Calculated properties

We ran r2SCAN meta-GGA on SrIr3Ge2 [P6/mmm] and found that its density is 12.63 g/cm³, its energy above competing phases is 45 meV/atom, its cohesive energy is 5.71 eV/atom and its states at Fermi level is 0.39 per eV per atom. We ran r2SCAN meta-GGA on Ni3CdN [Pm-3m] and found that its density is 9.03 g/cm³, its energy above competing phases is -88 meV/atom, its cohesive energy is 4.06 eV/atom and its states at Fermi level is 0.50 per eV per atom. When Ca1 Ge1 N1 [C2/m] is calculated with r2SCAN meta-GGA, the density is 4.07 g/cm³, the energy above competing phases is 274 meV/atom and the cohesive energy is 4.12 eV/atom. We ran r2SCAN meta-GGA on testibiopalladite (PdSbTe) and found that its density is 8.18 g/cm³, its energy above competing phases is -34 meV/atom, its cohesive energy is 3.35 eV/atom and its states at Fermi level is 0.44 per eV per atom.